Simulation summary

Within DFT-r2SCAN, the (001) surface of Ra2ZrS4 (I4/mmm) is found to have a γ_surf of 0.35 J m-2.
Within DFT-r2SCAN, the (116) surface of Sc4CoRu3 (I4/mmm) is found to have a γ_surf of 2.01 J m-2.